First-principles data

formula, case, theory, remark, result
amorphous MoO3 with 4.1 OH per nm² (a model of molybdenum's native oxide), "reaction O-H* + HfCp2Me2 → O-Hf(C5H5)2Me* + CH4 (HfCp2Me2 = bis(cyclopentadienyl)dimethylhafnium), 1.46 nm² cell", HSE06-D3(BJ)//r²SCAN+rVV10, not checked against measurements; one patch of a glass that a learned potential made, reaction energy (from the separated reactants to the separated products) -2.91 eV
the reaction Mo(CO)4* → Mo(CO)3* + CO* on Mo/N-terminated β-Mo2N(001), -, RPBE//rev-vdW-DF2, this method puts whole depositions too far uphill; a bond is so stretched that an adsorbate may be little more than its pieces; a ligand is bound by another atom than usual, reaction energy (each species adsorbed separately) 0.05 eV
phosphosilicate glass with one P to eight Si (modelled as Si32P4O74), "reaction Si-O + H2 → Si-H + H-O of one molecule with one Si-O bond, lowest found in a search over such bonds", r²SCAN on r²SCAN+rVV10 geometries, the same calculation in r2SCAN+rVV10 missed its lab check on reaction energies; the glass is a bond-switching model, "reaction energy (from the free gas and the empty glass, negative if favourable) 0.62 eV"
reaction Ni(tmeda)Cl* + AlH(CH3)2Cl* → Ni(tmeda)(CH3)Cl* + AlH(CH3)Cl* on Al/Ni-terminated NiAl(110), tmeda: tetramethylethylenediamine, RPBE//rev-vdW-DF2, this method puts whole depositions too far uphill; a bond is so stretched that an adsorbate may be little more than its pieces, reaction energy (each species adsorbed separately) 0.12 eV
"Zr(CH2)(CH3)(ads) → Zr(CH3)(ads) + CH2(ads) on ZrSi2(021) (Si termination, axis order c < a < b)", -, optB88-vdW//rev-vdW-DF2, this method puts whole depositions too far uphill, reaction energy (each species adsorbed separately) 0.26 eV
the reaction NH* + O* → OH* + N* on Ru/Si-terminated CsCl-type RuSi(110), -, RPBE//rev-vdW-DF2, not checked against measurements, reaction energy (each species adsorbed separately) 0.35 eV
reaction Rh(cod)(Cp)* → Rh(cyclo[CH2CH2CHCHCH2CHCHCH])(Cp)* + H* on Rh(211), "cod: 1,5-cyclooctadiene", optB88-vdW//rev-vdW-DF2, this method puts whole depositions too far uphill, reaction energy (each species adsorbed separately) -1.20 eV
HCO(ads) → CH(ads) + O(ads) on CoSi2(110) with mixed Co/Si termination, -, optB88-vdW//rev-vdW-DF2, not checked against measurements, reaction energy (each species adsorbed separately) -1.50 eV
CH3C(CH2)N(ads) → CH2C(CH2)N(ads) + H(ads) on NiSi(111) with mixed Ni/Si termination, -, rev-vdW-DF2, not checked against measurements; the surface itself rearranges, reaction energy (each species adsorbed separately) -0.33 eV
N2* dissociation to 2 N* on Mo(110) pre-covered with 10.7 F atoms/nm², 1.12 nm² surface supercell, RPBE//rev-vdW-DF2, "not checked against measurements; the layer rearranges into a higher form than its reference, and a lower one may exist; the layer has a lower arrangement that the search missed", reaction energy (each species adsorbed separately) -2.03 eV
CHC(O)CHO* + O* → CHC(O)CO* + OH* on Cu(111), -, RPBE//rev-vdW-DF2, not checked against measurements, reaction energy (each species adsorbed separately) 0.05 eV
OH-terminated amorphous SiO2 (4.1 OH nm⁻²), "reaction [C2H3O2]* + RuCp2 → C5H5* + [C2H3O2]Ru(C5H5) (RuCp2 = bis(cyclopentadienyl)ruthenium) at a full inhibitor layer of acetic acid (bound by AcOH + OH* → C2H3O2* + H2O; 3.4 per nm²), less one molecule per cell,, 1.45 nm² surface unit cell", rev-vdW-DF2//r²SCAN+rVV10, not checked against measurements; one patch of a glass that a learned potential made; the slab has a lower form, reaction energy (from the separated reactants to the adsorbed products) 1.32 eV; reaction energy (from the separated reactants to the separated products) 2.77 eV
amorphous Ta2O5 with 4.7 OH per nm², "reaction [C6H6N]* + MoO2Cl2 → Cl* + [C6H6N]MoO2Cl at a full inhibitor layer of aniline (bound by aniline + OH* → C6H6N* + H2O; 3.9 per nm²), less one molecule per cell,, 1.27 nm² cell", HSE06-D3(BJ)//r²SCAN+rVV10, not checked against measurements; in the adsorbed product the ligand only bridges to the surface; one patch of a glass that a learned potential made; the slab has a lower form, reaction energy (from the separated reactants to the adsorbed products) -0.61 eV
otherwise clean Si(001)-2×1, "reaction PH2* → PH* + H* (decomposition of an adsorbed fragment; the group's H moves to a surface Si atom that is two bonds from its site, and its P atom bonds to a surface Si atom that is two bonds from its site) at the two atoms of one dimer (Si-PH2 and Ge-H), 2.36 nm² cell", RPBE//r²SCAN+rVV10, not checked against measurements; a bare dimer is flat rather than buckled in some state, "reaction energy 0.01 eV; reaction energy (to the product, at the best site found) -0.47 eV"
bare TiN(100), "reaction [C4H9S]* + WF6 → F* + [C4H9S]WF5 at a full inhibitor layer of butanethiol (bound by BuSH → C4H9S* + ½ H2; 5.6 per nm²), less one molecule per cell,, 1.78 nm² cell", rev-vdW-DF2//r²SCAN+rVV10, not checked against measurements; other bonds change too; the reference layer relaxed to a lower form, reaction energy (from the separated reactants to the separated products) 0.44 eV
the reaction TaCl5* + Al* → TaCl4* + AlCl* on Al-terminated Al3Ta(110), -, rev-vdW-DF2, this method puts whole depositions too far uphill; the program warned about an electronic state, reaction energy (each species adsorbed separately) -0.68 eV
SiCl(a) → Cl(a) + Si(a) on the TaSi2(10-12) surface terminated by Si, -, optB88-vdW//rev-vdW-DF2, not checked against measurements, reaction energy (each species adsorbed separately) -0.16 eV
clean Ru(0001), "reaction CH3O3S* → CH3* + O3S* at a full inhibitor layer of methanesulfonic acid (bound by MeSO3H → CH3SO3* + ½ H2; 5.7 per nm²), 1.57 nm² surface unit cell", rev-vdW-DF2//r²SCAN+rVV10, r2SCAN+rVV10 missed its lab check on layers' densities and losses; a product that is written as adsorbed lies loose; the products may lie far above their lowest places, reaction energy (to the adsorbed products) 1.05 eV
reaction CH2C(C)CH2* → CH2C(C)CH* + H* on Al-terminated RuAl(100) precovered with 1.9 tmm per nm², "1.07 nm² cell, tmm: trimethylenemethane", RPBE//rev-vdW-DF2, not checked against measurements, reaction energy (each species adsorbed separately) 1.46 eV
reaction Ir(chd)* + O* → Ir* + cyclo[CH(O)CHCH2CH2CHCH]* on Ir(111), "chd: 1,3-cyclohexadiene", r²SCAN+rVV10//rev-vdW-DF2, this method puts whole depositions too far uphill, reaction energy (each species adsorbed separately) 1.02 eV
otherwise H-covered GaN(0001), "reaction C2H5* → H* + C2H4(g) (β-hydride elimination; the group's β H atom goes to a surface Ga atom that is two bonds from its site) at two neighbouring top atoms (Ga-C2H5 and Ga-H), H on three top atoms in four, 1.05 nm² cell", r²SCAN+rVV10, not checked against measurements, "reaction energy (to the separated products) 1.75 eV; reaction energy (to the adsorbed products, before desorption) 0.93 eV; desorption energy of the gaseous product 0.82 eV"
SiH2Cl2(ads) → SiH2Cl(ads) + Cl(ads) on the W(110) surface, -, RPBE//rev-vdW-DF2, not checked against measurements, reaction energy (each species adsorbed separately) -0.74 eV
organosilicate glass (SiCOH) with CH3/Si = 1 (Si22C22O33H66 model), "reaction Si-O + HCl → Si-Cl + H-O of one molecule with one Si-O bond, at one 1.64 Å bond picked for a low transition state, with the attacked Si bonded to O at 1.61, O at 1.64, O at 1.64 and C at 1.84 Å, and the leaving O to 2 Si at an angle of 127° to the bond", r²SCAN+rVV10, this method missed its lab check on reaction energies; the glass is a bond-switching model, "reaction energy (from the free gas and the empty glass, negative if favourable) 0.11 eV"
OH-terminated amorphous HfO2 (6.7 OH nm⁻²), "reaction O-H* + HfCl4 → O-HfCl3* + HCl at a full inhibitor layer of hexanethiol (bound by HexSH + OH* → C6H13S* + H2O; 4.2 per nm²), less one molecule per cell,, 1.19 nm² surface unit cell", ωB97M-V//r²SCAN+rVV10, not checked against measurements; one patch of a glass that a learned potential made, reaction energy (from the separated reactants to the adsorbed products) -1.58 eV